Simulation summary

We ran DFT (PBEsol) on a Hf_{Y} center in M'-type yttrium tantalate (Hf doping level: 12.5%) and found that its lattice parameter a is 5.087 Å, its b-axis length is 5.400 Å, its c is 5.258 Å, its mean dopant–neighbour distance over the 8 closest atoms is 2.224 Å and its atomic volume change ΔΩ/Ω0 is -1.315 %.

We ran r2SCAN meta-GGA on the (100) surface plane of tetragonal Ag1 Cu1 In4 in I422 (d_slab = 6.9 Å) and found that its density of electronic states g(E) within roughly 0.2 eV on either side of the Fermi level is 0.418 states/eV per atom.

We ran HSE06 hybrid DFT on the (100) surface of ZrGeTe in P4/nmm (11.6 Å film) and found that its electron affinity is 4.08 eV.

When LiSi2N3 in Cmc21 is calculated with PBE+D3 (remark: doubtful: it includes the strain energy of another functional's geometry), the heat of formation is -1.16 eV/atom.

When orthorhombic As1 Nb2 P1 in Imm2 is calculated with PET-OMAD-S (machine-learned potential) (remark: without LO-TO splitting), the top zone-centre optical mode is 361 cm^-1.

When a two-dimensional crystal of rhombohedral carbon in R-3m (N = 2 layers) is calculated with DFT-LDA, the energy of cleavage is 0.20 J/m2.

We ran r2SCAN meta-GGA on a neutral P vacancy (site 2 of 2) in Ga4P3As in Amm2 (32-atom cell, from the pure elements) and found that its ΔEf is 3.78 eV.

We ran PBE+D3 on monoclinic Al1 As1 B3 N2 P1 in Cm and found that its calculated band gap is 0.26 eV.

When a sheet of GeC in P63/mmc (5 layers) is calculated with DFT-LDA, the ionization potential is 4.87 eV.

We ran DFT (PBEsol) on LiCuClBr in P3m1 and found that its lowest zone-center optical phonon frequency (negative if imaginary) is 37.32 cm^-1.

When the (100) surface of InAlN2 in Pna21 (8.6 Å film) is calculated with r2SCAN meta-GGA, the ionization potential is 5.42 eV.

We ran SCAN on the (11-20) surface plane of rhombohedral Cd1 Pb4 S1 Te4 in R3m (d_slab = 6.6 Å) and found that its electron affinity is 4.32 eV.

When hexagonal Ba1 Pb1 Se6 V2 in P-6m2 is calculated with HSE06 hybrid DFT, the magnetic moment is 0.20 μB/atom.

We ran DFT-LDA on Cd substituting for Al in LaYAl2O6 in R32 (1 in 8) (remark: doubtful: the cell's symmetry or starting geometry may have kept it from a lower structure) and found that its maximum spin magnetic moment on a single atom is 0.133 Bohr magnetons.

When the (110) surface plane of B3 zinc(II) oxide (d_slab = 4.9 Å) is calculated with PBE+D3(BJ)+U, the electron affinity is 4.28 eV. Experimentally, ZnO (P63mc) has an electron affinity of 4.2 eV (approximate value).

When a P_{S} center in a sheet of tantalum(IV) sulfide (substituted fraction x = 1/24) is calculated with DFT (PBEsol), the workfunction is 5.15 eV.